DFT results

aminated monoclinic HfO2(001) surface with 3.8 NH2 and 3.8 OH groups per nm² (all in bridging sites), full inhibitor layer of aniline (bound by aniline + NH2* → C6H6N* + NH3), 1.06 nm² cell, 3.8 molecules per nm² by rev-vdW-DF2//r2SCAN+rVV10 (remark: r2SCAN+rVV10 missed its lab check on layers' densities and losses; the slab has a lower form) -> average reaction energy per molecule -0.08 eV, ΔE_rxn for re-adsorbing the most weakly bound molecule -0.18 eV